Within r²SCAN, trigonal K2LaIn3B4SbN4 in P3m1 is found to have a ΔE_f of -0.93 eV/atom.
Within the study of doping limits (r²SCAN, against HSE06's band edges), SrB2C2 in I4/mcm is found to have an E_pin(p-type) − E_VBM of 0.06 eV and an n-type doping limit below the conduction band minimum of -1.76 eV.